Calculated properties

ZnAuTa (P4/nmm, No. 129)
functional: DFT (r2SCAN)
free-carrier plasma energy without interband screening: 6.50 eV
lowest principal unscreened plasma frequency: 4.96 eV
lowest plasmon energy: 13.96 eV
quasi-static Q_LSPR (−ε_1/ε_2) at 633 nm: 0.47
solar-weighted absorptance of an optically thick sample: 34 %
visible light transmission (VLT) through a 10 nm film: 20 %

Y3Cu4B4C3 (I4/mmm)
functional: DFT (r2SCAN)
free-carrier plasma energy without interband screening: 4.28 eV
lowest principal unscreened plasma frequency: 2.66 eV
lowest plasmon energy: 17.52 eV
solar-weighted absorptance of an optically thick sample: 48 %
visible light transmission (VLT) through a 10 nm film: 36 %
spectral width of the hyperbolic regime: 0.00 eV

InNi₄ (I4/m, No. 87)
functional: DFT (r2SCAN)
free-carrier plasma energy without interband screening: 5.20 eV
lowest plasmon energy: 12.17 eV
quasi-static Q_LSPR (−ε_1/ε_2) at 633 nm: 0.55
solar-weighted absorptance of an optically thick sample: 33 %
visible light transmission (VLT) through a 10 nm film: 27 %
spectral width of the hyperbolic regime: 0.00 eV

Pt₂MnSc (I4/mmm, No. 139)
functional: DFT (r2SCAN)
free-carrier plasma energy without interband screening: 5.11 eV
lowest principal unscreened plasma frequency: 3.66 eV
lowest plasmon energy: 12.43 eV
quasi-static Q_LSPR (−ε_1/ε_2) at 633 nm: 0.24
solar-weighted absorptance of an optically thick sample: 40 %
visible light transmission (VLT) through a 10 nm film: 30 %